| crystal | space group | case | theory | remark | quadrupole coupling eQVzz/h of ⁶⁹Ga [MHz] | net spin on the atom (in its Voronoi cell) [electrons] |
|---|---|---|---|---|---|---|
| β-Ga2O3 | C2/m | Sn on Ga's site next to a vacancy of Ga, charge 0, spin 1, on the Ga site with 4 O at a mean 1.84 Å and the Ga site with 4 O at a mean 1.84 Å, about C2h symmetry, nucleus: Ga with 4 O at 1.82 to 1.86 Å, 4.28 Å from the atom with the most spin, mean of 2 alike | DD-PBE0 on HSE06 geometries | - | 15.5 | 0.000 |
| wurtzite GaN | - | Fe(Ga)–F(N) complex, charge +2, spin 5/2, about Cs symmetry, nucleus: Ga with 4 N at 1.93 to 1.96 Å, 3.2 Å from the atom with the most spin, mean of 2 alike, the higher in isotropic coupling's size of 2 such | DD-PBE0 on HSE06 geometries | - | -7.49 | 0.013 |
| InGaZnO4 | P2/m | Sn(Ga)–Li(Zn) complex, Ga and Zn ordered in rows, charge +1, spin 1/2, about C1 symmetry, nucleus: Ga with 5 O at 1.86 to 2.10 Å, 1.98 Å from the atom with the most spin | r2SCAN on HSE06 geometries | - | 19.7 | -0.010 |
| alpha-quartz SiO2 | P3221 | Li(i)–Ga(Si) complex, charge +1, spin 1/2, about C1 symmetry, nucleus: Ga with 4 O at 1.74 to 1.93 Å and 1 Li at 2.63 Å, part of the defect, 1.93 Å from the atom with the most spin | DD-PBE0 on HSE06 geometries | HSE06, which gave the structure, may spread the hole too far | -46.6 | -0.005 |
| ordered Hf0.5Zr0.5O2 | Pc | La(Hf)–Ga(Hf) complex, polar orthorhombic phase, Hf and Zr in alternate (001) planes, charge -1, spin 1/2, about C1 symmetry, nucleus: Ga with 4 O at 1.88 to 1.93 Å, part of the defect, 2.81 Å from the atom with the most spin | DD-PBE0 on HSE06 geometries | this charge is never the stable one | -31.9 | -0.006 |